First-principles data

r²SCAN predicts that AuSn [P6_3/mmc, No. 194] (NiAs-type structure, in shear on (0001) along [1-100], other stresses relaxed) (remark: not checked against measurements) has an engineering shear strain at the peak stress of 13 %. GGA-PBEsol predicts that Ti2N [P4_2/mnm, No. 136] (anti-rutile-type structure, in shear on (010) along [001], other stresses relaxed) (remark: not checked against measurements) has an engineering shear strain at the peak stress of 17.5 %. r²SCAN predicts that SiO2 [P41212] (α-cristobalite structure, in shear on (001) along [010], other stresses relaxed) (remark: not checked against measurements; the functionals may not fail in the same way; the crystal gives way abruptly) has an engineering shear strain at the peak stress of 6.6 %. r²SCAN predicts that NiGe [Pnma, No. 62] (MnP-type structure, axes b < a < c, in shear on (101) along [010], other stresses relaxed) (remark: not checked against measurements; the structure may change to another form before the highest stress; the functionals may not fail in the same way) has an engineering shear strain at the peak stress of 20.6 %. r²SCAN predicts that PtCoO2 [R-3m, No. 166] (delafossite structure, in shear on (0001) along [0-110], other stresses relaxed) (remark: not checked against measurements; run without spin, though a magnetic state lies lower at the highest stress) has an engineering shear strain at the peak stress of 35 %. r²SCAN predicts that Mo3Al [Pm-3n] (Cr3Si-type structure, in shear on (001) along [110], other stresses relaxed) (remark: not checked against measurements) has an engineering shear strain at the peak stress of 31.5 %. r²SCAN gives AuAl2 [Fm-3m, No. 225] (fluorite-type structure, in shear on (001) along [110], other stresses relaxed) (remark: not checked against measurements; in r2SCAN an instability sets in before the peak) an engineering shear strain at the peak stress of 24.5 %. r²SCAN predicts that TiAl3 [I4/mmm] (D022 structure, in shear on (001) along [110], other stresses relaxed) (remark: not checked against measurements; in r2SCAN an instability sets in before the peak) has an engineering shear strain at the peak stress of 22.8 %. GGA-PBEsol predicts that RuO2 [P4_2/mnm, No. 136] (rutile-type structure, in shear on (001) along [010], other stresses relaxed) (remark: not checked against measurements) has an engineering shear strain at the peak stress of 31.5 %.